First-principles data

monoclinic GaIn2Co6Sc3 (C2/m, No. 12) by r2SCAN → average distance from the Ga site to its 14 nearest neighbors 2.787 Å